Calculated properties

[PBE+D3(BJ)] VHfS4 (No. 10), freestanding sheet, 1-layer slab: average nearest-neighbor distance = 2.423 Å, out-of-plane distance between the outermost atoms = 2.984 Å, a-axis length = 3.424 Å, cell parameter along the b axis = 5.943 Å
[DFT (PBEsol)] ordered Mg0.25Zn0.75S (No. 156), (11-20) surface plane, 3.8 Å slab: average nearest-neighbor distance = 2.259 Å, distance between the top and bottom atomic planes of the slab = 2.429 Å, min. internuclear distance = 2.241 Å
[DFT (PBEsol)] Cd3ZnSe4 (P3m1), (11-20) surface, 10.5 Å film: average nearest-neighbor distance = 2.530 Å, distance between the top and bottom atomic planes of the slab = 9.002 Å, min. internuclear distance = 2.370 Å
[DFT (PBE)] rock salt MnO, (110) surface plane, 7.9 Å slab (remark: not the ground state): average nearest-neighbor distance = 2.125 Å, distance between the top and bottom atomic planes of the slab = 6.119 Å, min. internuclear distance = 2.053 Å
[DFT (r2SCAN)] K2NiF4-type VSr2O4, (001) surface plane, 6.3 Å slab: average nearest-neighbor distance = 2.136 Å, distance between the top and bottom atomic planes of the slab = 3.960 Å, min. internuclear distance = 1.900 Å
[DFT (PBEsol)] AlBN2 (No. 8), (010) surface plane, 5.3 Å slab: average nearest-neighbor distance = 1.528 Å, distance between the top and bottom atomic planes of the slab = 5.757 Å, min. internuclear distance = 1.344 Å
[DFT (LDA)] CuBaTeF (No. 129), (100) surface plane, 8.6 Å slab: average nearest-neighbor distance = 2.532 Å, distance between the top and bottom atomic planes of the slab = 6.918 Å, min. internuclear distance = 2.502 Å
[PBE+D3(BJ)] WS2 (No. 194), freestanding sheet, 2-layer: average nearest-neighbor distance = 2.409 Å, out-of-plane distance between the outermost atoms = 9.243 Å, average interlayer distance d = 6.090 Å
[DFT (r2SCAN)] TiZrGe2Si2 (No. 5), (100) surface plane, 4.4 Å slab: average nearest-neighbor distance = 2.500 Å, distance between the top and bottom atomic planes of the slab = 2.840 Å, min. internuclear distance = 2.402 Å
[DFT (PBEsol)] L10 NiFe (No. 123), (110) surface plane, 8.7 Å slab: average nearest-neighbor distance = 2.442 Å, distance between the top and bottom atomic planes of the slab = 6.974 Å, min. internuclear distance = 2.426 Å
[DFT (PBEsol)] zinc blende GaSb, (110) surface plane, 4.3 Å slab: average nearest-neighbor distance = 2.606 Å, distance between the top and bottom atomic planes of the slab = 2.750 Å, min. internuclear distance = 2.606 Å
[DFT (PBE)] Ni2PI (No. 8), (010) surface plane, 7.4 Å slab: average nearest-neighbor distance = 2.222 Å, distance between the top and bottom atomic planes of the slab = 10.02 Å, min. internuclear distance = 2.078 Å
[r²SCAN+D3(BJ)] Hf3S5Se (R3), sheet, 1 layer: average nearest-neighbor distance = 2.550 Å, out-of-plane distance between the outermost atoms = 3.034 Å, a-axis length = 6.315 Å
[DFT (PBEsol)] Sn2Co (No. 140), (101) surface plane, 8.2 Å slab: average nearest-neighbor distance = 2.578 Å, distance between the top and bottom atomic planes of the slab = 6.787 Å, min. internuclear distance = 2.522 Å
[DFT (PBE)] InGaAs2 (C2), (100) surface, 21.1 Å film: average nearest-neighbor distance = 2.537 Å, distance between the top and bottom atomic planes of the slab = 19.70 Å, min. internuclear distance = 2.468 Å
[DFT (PBEsol)] Co3Fe2Ni (Pmm2), (110) surface, 8.1 Å film: average nearest-neighbor distance = 2.411 Å, distance between the top and bottom atomic planes of the slab = 6.169 Å, min. internuclear distance = 2.389 Å
[DFT (PBEsol)] Cu2Co (No. 12), (110) surface plane, 7.1 Å slab: average nearest-neighbor distance = 2.375 Å, distance between the top and bottom atomic planes of the slab = 6.089 Å, min. internuclear distance = 2.255 Å
[rev-vdW-DF2] PtTe (R-3m), sheet, 3 layers: average nearest-neighbor distance = 2.622 Å, out-of-plane distance between the outermost atoms = 17.37 Å, average interlayer distance d = 6.696 Å
[DFT (PBEsol)] NiRuSi4 (No. 166), (11-20) surface plane, 7.7 Å slab: average nearest-neighbor distance = 2.347 Å, distance between the top and bottom atomic planes of the slab = 6.267 Å, min. internuclear distance = 2.303 Å
[DFT (PBEsol)] ordered Sc0.5Al0.5N (No. 156), (11-20) surface plane, 6.7 Å slab: average nearest-neighbor distance = 1.888 Å, distance between the top and bottom atomic planes of the slab = 5.220 Å, min. internuclear distance = 1.814 Å
[DFT (PBE)] InAl2PAs2 (Imm2), (100) surface, 4.1 Å film: average nearest-neighbor distance = 2.404 Å, distance between the top and bottom atomic planes of the slab = 3.310 Å, min. internuclear distance = 2.307 Å
[PBE+D3(BJ)] VLuAs2Cl2 (No. 6), freestanding sheet, 2-layer: average nearest-neighbor distance = 2.453 Å, out-of-plane distance between the outermost atoms = 9.819 Å, average interlayer distance d = 6.251 Å
[DFT (PBEsol)] Mo5W2 (No. 12), (001) surface plane, 15.5 Å slab: average nearest-neighbor distance = 2.637 Å, distance between the top and bottom atomic planes of the slab = 14.38 Å, min. internuclear distance = 2.550 Å
[DFT (r2SCAN)] Ag (No. 166), (10-11) surface plane, 12.3 Å slab: average nearest-neighbor distance = 2.867 Å, distance between the top and bottom atomic planes of the slab = 10.86 Å, min. internuclear distance = 2.834 Å